MACE-MPA-0 (machine-learned potential) run on alpha-SnS [Pnma], +3% biaxial strain in the (001) plane finished: lowest zone-center optical phonon frequency (negative if imaginary) = 24.62 1/cm
HSE06 hybrid DFT run on trigonal Li₅Cd₄ [P3̄m1] finished: computed band gap = 0.00 eV
HSE06 hybrid DFT run on monoclinic Pb₄Sn₂SeSTe₄ [C2] finished: computed band gap = 0.54 eV
vdW-DF-cx run on TiPtFeAl [I-4m2] finished: mean density of states in a window of roughly ±0.4 eV centred on E_F = 0.519 states/eV per atom, spin polarisation of the electronic states near the Fermi level = 53.92 %, largest local magnetic moment (spin contribution) = 1.083 μB
DFT (PBEsol) run on hexagonal LaInSi [P6₃/mmc] (remark: without LO-TO splitting) finished: highest phonon wavenumber at q = 0 (without LO–TO splitting) = 315 1/cm
DFT (PBEsol) run on tetragonal ZrTi₅W₂Zn₄ [I4/mmm] finished: V/N = 15.8 Å³/atom
HSEsol+SOC run on rhombohedral SrCaZrPbO₆ [R3], +1.6% [11̄00] uniaxial strain finished: computed minimum direct band gap = 3.974 eV
PBEsol+SOC run on rhombohedral diniobium nitride [R3̄m], pressure: 8 GPa finished: mean density of states in a window of roughly ±0.2 eV centred on E_F = 0.732 states/eV per atom, average Fermi velocity = 4.017 10⁵ m/s
HSE06 hybrid DFT run on hexagonal InGaBP₃ [P6₃mc], -3% biaxial strain in (0001), no Poisson relaxation finished: computed band gap = 0.55 eV
DFT (PBEsol) run on ZrNbMoRu [F-43m] (remark: without LO-TO splitting) finished: highest phonon wavenumber at q = 0 (without LO–TO splitting) = 225 1/cm
DFT (PBEsol) run on BaAlGaB2O7 [R3], +2.4% uniaxial strain along [11-20], other dimensions held finished: lowest zone-center optical phonon frequency (negative if imaginary) = 39.52 1/cm, mean electronic dielectric constant ε_∞ = 2.621, n_avg (long-wavelength limit, mean over directions) = 1.619
r2SCAN+D3(BJ) run on orthorhombic silicon monotelluride [Cmc2₁], -2% biaxial strain parallel to (010) (remark: without LO-TO splitting) finished: highest phonon wavenumber at q = 0 (without LO–TO splitting) = 524 1/cm
HSE06 hybrid DFT run on tetragonal HfInZn [P4/nmm] (remark: doubtful: it includes the strain energy of another functional's geometry) finished: formation energy = -0.01 eV/atom
HSE06 hybrid DFT run on tetragonal CsRbPdCuCl₆ [I4̄m2] finished: V/N = 26.2 Å³/atom
HLE16 run on trigonal Rb₂KI₃ [P3̄m1] finished: hole eff. mass (directional harmonic avg.) = 2.216 m_0
PET-MAD-S 1.6 (machine-learned potential) run on 2H-silicon carbide, +1% [112̄0] uniaxial strain finished: strain energy per atom = 1.348 meV per atom, uniaxial stress (+ tensile, − compressive) = 4.209 GPa
revTPSS run on orthorhombic indium tantalate [Cmmm] finished: computed minimum direct band gap = 2.538 eV
PET-OMat-S (machine-learned potential) run on ScRh2Ni [P4/mmm] finished: incompressibility = 160 GPa
DFT (PBEsol) run on trigonal Ga₃AlN₃P [P3m1] (remark: doubtful) finished: e-ph resistivity at 300 K (I ∥ ab) = 28.50 μΩ cm, phonon contribution to the c-axis resistivity at 300 K = 36.66 μΩ cm, electron-phonon coupling constant λ = 0.166, electronic MFP λ_e (T = 300 K) = 37.05 nm
MS1 run on trigonal ScGeIO₆ [P312] finished: computed band gap = 1.34 eV
PBEsol+D3(BJ) run on rhombohedral ordered GaP₀.₆Sb₀.₄ [R3m] (remark: doubtful: it includes the strain energy of another functional's geometry) finished: formation energy = -0.16 eV/atom
DFT (PBEsol) run on HfTiO4 [P2/c] finished: V/N = 12.6 Å³/atom
r2SCAN meta-GGA run on tetragonal RuIr [P4/nmm] finished: V/N = 13.9 Å³/atom
DFT-LDA run on cubic SrCaAuSb [F4̄3m], +1.5% axial strain along [100] at fixed cross-section finished: strain energy per atom = 1.403 meV per atom, uniaxial stress (+ tensile, − compressive) = 1.215 GPa